r²SCAN+rVV10 gives the band of the symmetric B-H stretch of BH2 bonded to two Ge (one mode per cell) at the reacting site after the step B2H6(g) → BH3* + BH3(g) (at the two atoms of one dimer (bare Ge and bare Ge)) on otherwise H-covered Si(001)-2×1, with its top layer of Ge (2.4 nm² surface cell) (remark: the product may have lower forms) a harmonic wavenumber of 2525 cm-1, an anharmonic wavenumber (Morse estimate) of 2423 cm-1 and a harmonic wavenumber with D in place of H of 1820 cm-1.

harmonic transition-state theory on rev-vdW-DF2 predicts that the reaction Al(C2H5)2Cl* → Al(C2H5)2* + Cl* on Al-terminated Al3Ta(110) (remark: this method missed its lab check on barriers) has a log10 of the forward rate constant in s⁻¹ (200 °C) of 7.6, a log10 of the forward rate constant in s⁻¹ (300 °C) of 8.5, a log10 of the forward rate constant in s⁻¹ (400 °C) of 9.2, a log10 of the backward rate constant in s⁻¹ (300 °C, per site at unit coverages) of 11.5 and a log10 of the reaction probability per collision from the gas (300 °C) of 0.0.

r²SCAN+rVV10 predicts that atomic O adsorbed on α-cristobalite SiO2(101) with 4.9 Si-CH3 per nm² (0.61/nm² coverage) (remark: not checked against measurements; at best metastable, as a reacted form is lower in r2SCAN+rVV10) has an adsorption energy (negative if bound) of -0.21 eV and an adsorption energy (against half a free O2 molecule) of 2.62 eV.

r²SCAN on HSE06 geometries gives the V$_{\mathrm{Ga}}$-V$_{\mathrm{N}}$ associate in wurtzite GaN (P6$_3$mc) (charge +3, spin 3/2, about Cs symmetry, nucleus: Ga with 4 N at 1.93 to 1.94 Å, 1.94 Å from the atom with the most spin, mean of 2 alike, the lower in isotropic coupling's size of 2 such) (remark: a state with opposed spins is lower; the ground state is unsure; the sign means little, as η is near 1) a quadrupole coupling eQVzz/h of ⁶⁹Ga of -8.37 MHz.

HSE06 (partly with r²SCAN force constants) + T-matrix and Boltzmann transport predicts that Ca$_{\mathrm{In}}$ in bixbyite In$_2$O$_3$ (Ia$\bar{3}$) (C2 site of the In sublattice, net charge -1, 1x10^20 defects per cm^3, ignoring scattering by free electrons and holes) (remark: the same calculation in r2SCAN missed its lab check on dopants that give free carriers) has a lattice thermal conductivity at 300 K (with only the defect's mass change) of 12.4 W/(m K).

r²SCAN on r²SCAN+rVV10 geometries gives reacted H2Se (split into HSe (on Hf) and H (on O)) on hydroxylated ($\bar{1}$11) face of monoclinic-phase HfO$_2$ bearing 2.3 terminal and 2.3 bridging OH groups per square nanometer (adsorption density 0.76 nm⁻²) (remark: other products may be lower) a shift of the vacuum level by the adsorbate (relative to the adsorbate-free surface) of 0.17 eV.

HSE06 on r²SCAN geometries predicts that an H atom (of a hydroxyl; nearest O at 0.971 and 2.03 Å; its O has In at 2.19 Å (which has 6 O), In at 2.21 Å (5 O), In at 2.30 Å (5 O)) at an O vacancy holding two H (charge +2; as one H on metal and a hydroxyl; the missing O was bonded to 2 Ga and 1 Zn; nearest metals Ga at 2.0 Å, Zn at 2.1 Å, Ga at 2.5 Å, Ga at 3.1 Å and In at 3.4 Å) in amorphous form of InGaZnO$_4$ (remark: such values missed their lab check, which had only other elements; a learned potential made the glass) has a quadrupole coupling C_Q of ²H of 0.283 MHz and a field-gradient asymmetry η of 0.04.

HSE06 on r²SCAN geometries predicts that an O atom (bonded to 1 Ga and 3 Zn; 2.01 Å from the defect) at an O vacancy (charge +2; the missing O was bonded to 1 Ga and 2 Zn; nearest metals Zn at 1.9 Å, Ga at 2.4 Å, Zn at 2.5 Å, Ga at 2.8 Å and Zn at 3.6 Å) in amorphous In-Ga-Zn oxide (In:Ga:Zn = 1:3:6) (remark: such values missed their lab check; a learned potential made the glass) has a quadrupole coupling C_Q of ¹⁷O of 4.85 MHz.

LAK with a full core hole on r²SCAN geometries predicts that an O atom (neighbours In at 2.12 Å (which has 6 O), In at 2.17 Å (5 O), In at 2.26 Å (6 O), In at 2.27 Å (5 O); 2.76 Å from the defect) at an O vacancy (charge +2; the missing O was bonded to 2 In and 1 Ga; nearest metals In at 2.4 Å, In at 2.5 Å, Ga at 3.0 Å, In at 3.2 Å and Ga at 3.4 Å) in a-In-Ga-O (cation ratio In:Ga = 3:1) (remark: such values missed their lab check; a learned potential made the glass) has a shift of the onset of the O K-edge absorption (relative to the same atom without the defect) of -0.06 eV and a shift of the centroid of the O K-edge absorption (relative to the same atom without the defect) of 0.09 eV.

rev-vdW-DF2 gives Mo_6 on single-layer WS$_2$ (unreacted adsorbed state) (remark: the same calculation in r2SCAN+rVV10 missed its lab check) an energy of the heaped or upright form less the flat-lying form of -2.36 eV.

harmonic transition-state theory on rev-vdW-DF2 gives CCHCCHC* → CCHC* + CHC* on Ru(0001) (remark: this method missed its lab check on barriers) a log10 of the forward rate constant in s⁻¹ (200 °C) of 1.5, a log10 of the forward rate constant in s⁻¹ (300 °C) of 3.7, a log10 of the forward rate constant in s⁻¹ (400 °C) of 5.2 and a log10 of the backward rate constant in s⁻¹ (300 °C, per site at unit coverages) of 3.9.

ωB97M-V//ωB97X-D3(BJ) predicts that gaseous MoCpH(CO)3 (name: tricarbonyl(cyclopentadienyl)hydridomolybdenum) has a C 2p share of the extra electron's orbital in the rearranged anion of 54 %, a Mo 4d share of the extra electron's orbital in the rearranged anion of 19 %, a O 2p share of the extra electron's orbital in the rearranged anion of 11 %, a H 1s share of the extra electron's orbital in the rearranged anion of 6 %, a share of the extra electron's orbital in the rearranged anion that lies outside the free atoms' occupied shells of 5 % and a root-mean-square radius of the extra electron's orbital in the rearranged anion of 2.3 Å.

transition-state theory on r²SCAN+rVV10 with PBEsol's prefactor gives a single Cu adatom on Mo(110) with Co in a quarter of its top layer (remark: not checked against measurements; the added element's arrangement is assumed; the prefactor is assumed, and may be tenfold off) a rate per path of exchange with a surface atom (25 °C) of 2.5e-11 s⁻¹, a rate per path of exchange with a surface atom (100 °C) of 1.1e-06 s⁻¹, a rate per path of exchange with a surface atom (250 °C) of 0.20 s⁻¹ and a rate per path of exchange with a surface atom (400 °C) of 170 s⁻¹.

PBEsol on HSE06 geometries gives V$_{\mathrm{N}}$ in w-AlN (charge -2, spin 1/2, about Cs symmetry, nucleus: Al with 3 N at 1.95 to 1.96 Å, 2.69 Å from the atom with the most spin, mean of 2 alike) (remark: the sign means little, as η is near 1) a quadrupole coupling eQVzz/h of ²⁷Al of -5.84 MHz.

optB88-vdW//rev-vdW-DF2 predicts that H2O adsorbed on Ni(111) (remark: the same calculation in rev-vdW-DF2 missed its lab check) has an adsorption energy (negative if bound) of -0.46 eV.

one-shot HSE06 on r²SCAN+rVV10 orbitals and geometries gives a slab model of the orthorhombic Pca21 Hf$_{0.5}$Zr$_{0.5}$O$_2$ (001) surface (free-standing, 6 cation layers) (polar axis c, Hf and Zr in alternate planes, with 1 × (O²⁻ added on the positive face and O²⁻ taken off on the negative face) per 26 Å² cell, faces named by its polarization as cut) (remark: not checked against measurements; the film left that phase as it relaxed, and what it became depends on the search) an excess energy per surface area (mean of both faces, relative to the crystal) of 1.312 J/m² and an energy relative to the bulk monoclinic (P21/c) phase of 427.6 meV per cation.

DFT-PBEsol gives the polar Pca2₁ phase of ZrO$_2$ with 3.12 cat.% Ca and compensating vacancies on 1.56% of O sites ((111) layer strained biaxially by -1%, random alloy modelled by a single Zr$_{31}$CaO$_{63}$ SQS, no domain walls, long axis as 1 and polarization direction as 3, fluorite taken as the nonpolar reference) (remark: not checked against measurements) an elastic constant C44 of 79 GPa, an elastic constant C55 of 80 GPa and an elastic constant C66 of 112 GPa.

r²SCAN+rVV10 predicts that the etch step (*N)2(*NH)ZrF + H2O(g) → (*N)2ZrF(OH)···*NH2 (H2O adding across the Zr-N back bond (to *NH); Zr in place of the reacting Si atom; the site also has a dative bond to *NH) on β-Si$_3$N$_4$(0001) with NH$_2$ and NH coverages of 6.0 and 6.0 nm⁻² (cell area 1.50 nm²) has a calculated gap of the thin slab with its surface states (before the step) of 3.83 eV, a calculated gap of the thin slab with its surface states (at the transition state) of 3.76 eV and a calculated gap of the thin slab with its surface states (with the products adsorbed) of 3.87 eV.

LAK on r²SCAN geometries predicts that an O atom (bonded to 1 In and 3 Zn; 3.11 Å from the defect) at an O vacancy (charge 0; the missing O was bonded to 2 In and 2 Zn; nearest metals Zn at 2.1 Å, In at 2.3 Å, Zn at 2.3 Å, In at 2.5 Å and Zn at 2.9 Å) in In-Ga-Zn oxide (amorphous, 5:1:6 metal atomic ratio) (remark: such values missed their lab check; a learned potential made the glass; it may ionize in a larger cell) has a quadrupole coupling C_Q of ¹⁷O of 1.81 MHz.

r²SCAN+rVV10 gives As(OEt)3 adsorbed on bare Cu(111) (molecular adsorption, coverage 0.67 nm⁻²) (remark: this method missed its lab check; at best metastable, as a reacted form is lower in r2SCAN+rVV10) an adsorption energy (negative if bound) of -1.67 eV.

B2GP-PLYP-D3(BJ)//ωB97X-D3(BJ) gives the gas-phase ion-pair formation e⁻ + nacnac → CH3NCCHC(CH3)NCH3⁺ + CH3⁻ + e⁻ (parent molecule: the neutral radical of the N,N'-dimethyl-2,4-pentanediiminato ligand) (remark: not checked against measurements; spin-contaminated) a thermochemical threshold energy at 0 K of 8.83 eV.

PBEsol on rescaled r²SCAN geometries gives C trapped at a vacancy of Al in RhAl (Pm$\bar{3}$m) (C with 1 Al and 4 Rh neighbors, incl. vacancy formation, μ_C from diamond, μ_Al from pure Al) (remark: not checked against measurements) a solution energy (without zero-point energy) of 5.78 eV.

HISS gives amorphous indium zinc oxide (1:5 In:Zn) with one O replaced by N (fourfold oxygen site, Zn–O bonds of 1.94, 1.96, 1.96 and 2.03 Å before substitution, ε$_F$ at the CBM, ½N$_2$ and ½O$_2$ as references) (remark: a learned potential made the glass; not checked against measurements, and a related check on crystals missed; one site in one model) a formation energy (charge +1) of 6.35 eV and a formation energy (charge -1) of 3.87 eV.

scalar-relativistic r²SCAN predicts that an isolated pair of neutral Cl and Re atoms (lowest electronic state found, spin-unrestricted) has an expectation value of S² (0.3 Å apart) of 2.01, an expectation value of S² (0.35 Å apart) of 2.01, an expectation value of S² (0.4 Å apart) of 2.02, an expectation value of S² (0.45 Å apart) of 2.02, an expectation value of S² (0.5 Å apart) of 2.02 and an expectation value of S² (0.6 Å apart) of 2.01.

r²SCAN molecular dynamics gives one impact of a neutral 15 eV He atom on clean W(100) surface (projectile launched perpendicular to the surface, aimed to miss one top-layer tungsten atom by 1.29 Å and another by 1.64 Å, 0 K target, depths taken from the highest host atom, negative above it) (remark: one trajectory, not a mean) a depth of the projectile (at 17.3 fs) of 0.46 Å, a depth of the projectile (at 23.1 fs) of 0.46 Å, a depth of the projectile (at 32.9 fs) of 0.10 Å, a depth of the projectile (at 42 fs) of -0.58 Å, a depth of the projectile (at 51 fs) of -2.02 Å and a depth of the projectile (at 59.3 fs) of -3.55 Å.

DFT-r2SCAN predicts that an O vacancy in a stack of amorphous Al$_2$O$_3$ sandwiched between TaN(001) electrodes (4-fold Al-coordinated site in a-Al$_2$O$_3$, 3.9 Å from the electrode's outermost plane at interface 1, 8.0×10¹³ cm⁻²) (remark: one site in one model; includes another atom's leaving its site; includes a wider rearrangement of the stack; only its sign was checked against measurements) has a shift of the electron barrier (positive if the effective work function rises) of -0.01 eV.

RPBE//rev-vdW-DF2 gives a layer of adsorbed NH$_2$ on silicon-terminated CoSi$_2$ (111) (supercell area of 1.12 nm²) (remark: not checked against measurements; the surface itself rearranges) a mean formation energy per adsorbate (9.9 per nm², against NH3(g) and H2(g)) of -0.14 eV, a mean formation energy per adsorbate (11.7 per nm², against NH3(g) and H2(g)) of -0.05 eV, a mean formation energy per adsorbate (12.6 per nm², against NH3(g) and H2(g)) of 0.08 eV and a mean formation energy per adsorbate (16.1 per nm², against NH3(g) and H2(g)) of 0.59 eV.

RPBE on r²SCAN+rVV10 geometries predicts that isolated Cr atom on defective free-standing ML InSe (one V_Se, upper face) (remark: not checked against measurements; a trap on the path costs more to leave; from below, a trap on the path costs more to leave) has a barrier to pass through the sheet from where it lands (from above) of 0.82 eV and a barrier to pass through the sheet from where it lands (from below) of 0.53 eV.

transition-state theory on r²SCAN+rVV10 (no better than guessing on published processes) gives the initial uptake of Hf(NO3)4 with no inhibitor on bare Cu(111) versus amorphous SiO2 with 4.1 OH per nm² (precursor at 10 Pa) (remark: this method missed its lab check on sticking probabilities; first steps on ideal surfaces, not a film's selectivity; one patch of a glass that a learned potential made; the slab has a lower form; this approach missed its lab check on selectivity; uptake on Cu(111) may be too high) a log10 of the uptake rate on Cu(111) over that on SiO2 (250 °C) of 2.6 and a log10 of the uptake rate on Cu(111) over that on SiO2 (350 °C) of 3.2.

HSE06 ΔSCF on r²SCAN+rVV10 geometries predicts that a C atom (bonded to 3 H and B; C-B 1.62 Å; one of 2 alike) of intact adsorbed BMe3 on amorphous Al2O3 with 7.2 OH per nm² (coverage 0.90 per nm²) (remark: its lab check passed, but had no case like this; one small patch, and a learned potential made the glass; the surface is metastable, as it has a lower form) has a core-level C 1s binding energy (from the vacuum level of the adsorbate-free surface, calibrated to one measured line) of 288.26 eV.

LAK predicts that cubic Laves phase SrPd$_2$ (Fd$\bar{3}$m) (structure optimized with r2SCAN) has a mean Fermi velocity of 5.41 ×10⁵ m/s.

DFT-HSE06 predicts that an O vacancy with added 2 F near the interface of amorphous Al2O3 on amorphous InGaZnO4 (2.5 Å into the amorphous InGaZnO4 from interface 2) (remark: one site in one model; a nearby site is lower; a lower state of another sort isn't counted; a lower structure may be missing; not checked against measurements) has a binding energy (positive if bound) relative to 2 separate atoms of interstitial F 6.3 Å into the amorphous InGaZnO4 (Fermi level at the VBM of amorphous InGaZnO4) of -3.09 eV and a binding energy (positive if bound) relative to 2 separate atoms of interstitial F 6.3 Å into the amorphous InGaZnO4 (Fermi level at mid-gap of amorphous InGaZnO4) of 2.15 eV.